Calculated properties

Crystal & Space group & Case & Method & Volume [Å³/atom] \\
\hline
NiRhCaSi2 & I-4m2 & ε_[110] = -1.2%, uniaxial & GGA-PBEsol & 15.5 \\
AlSiAs & Cm & - & PET-OMAD-S (machine-learned potential) & 22.0 \\
Sr2PtSe & R-3m & - & r²SCAN & 30.0 \\
PtNb2 & I4/mcm & - & AM05 & 17.3 \\
AlB & R-3m & - & GGA-PBEsol & 10.6 \\
Rb2MgH4 & I4/mmm & - & LDA & 16.0 \\
AlSc2YN4 & Cmmm & - & PET-OMat-S (machine-learned potential) & 11.6 \\
GaInSSe & P63mc & - & PET-MAD-S 1.6+D3(BJ) (machine-learned potential) & 25.3 \\
GaCsC2S6 & R-3 & - & r²SCAN & 25.1 \\
PdBaTe & F-43m & - & MS1 & 29.9 \\
Ca2SrO3 & P-3m1 & at 6 gigapascals & rigid-ion Morse (force field) & 13.9 \\
Pd4Se & P-421c & +1.2% uniaxial strain along [001] & GGA-PBEsol & 15.4 \\